Crystal & Case & Theory & Shortest bond from adsorbate C to surface Rh [Å] & Longest C-C bond length within the adsorbate [Å] & C-H bond length within the adsorbate [Å] \\
\hline
CCHCHC adsorbed on Rh(111) precovered with 4.0 N per nm² & 1.01 nm² cell & rev-vdW-DF2 & 1.97 & 1.44 & 1.09 \\